1. a-HfO2 (6.7 OH/nm²), MoO2Cl2 adsorbed on a full inhibitor layer of 3-hexyne (bound by hexyne + H* → C6H11*; 2.5 per nm²), cell footprint 1.19 nm²: transition-state theory on HSE06-D3(BJ)//r2SCAN+rVV10 (remark: not checked against measurements; one patch of a glass that a learned potential made; with estimated vibrations) log10 of the rate constant for non-dissociative desorption in s⁻¹ at 250 °C 12.9
2. the gas-phase dissociative electron attachment e⁻ + MoCl2(CO) → MoCl(CO)⁻ + Cl: r2SCAN-D4//ωB97X-D3(BJ) (remark: not checked against measurements; a ground state's spin is unsure) thermochemical onset at 0 K 2.12 eV
3. InGaZnO4 in P2/m, F on O's site next to interstitial F, Ga and Zn ordered in rows, charge +2, spin 1, on the O site with 2 Ga and 2 Zn at a mean 1.99 Å, about C1 symmetry, nucleus: F with 1 Ga at 1.89 Å and 2 Zn at 2.00 to 2.03 Å, part of the defect, 4.51 Å from the atom with the most spin: HSE06 (remark: the defect's images may have set the spin's place; in a test radical the isotropic part was over 25% off the all-electron value) principal value of A(¹⁹F) with the smallest magnitude -0.32 MHz, ¹⁹F principal hyperfine coupling constant (intermediate in magnitude) -8.06 MHz, largest-magnitude principal value of the ¹⁹F hyperfine tensor 47.7 MHz, core-polarization contribution to the isotropic ¹⁹F hyperfine constant -13.5 MHz
4. product complex for the gas-phase abstraction reaction WOF4 + H → WOF3 + HF, doublet state: ωB97X-D3(BJ) r(W–F) of the scissile bond 2.27 Å, W–F Mayer BO (bond cleaved in the reaction) 0.26, H-F bond distance (bond that forms during the reaction) 0.95 Å, Mayer bond order for the hydrogen–fluorine bond established in the course of the reaction 0.89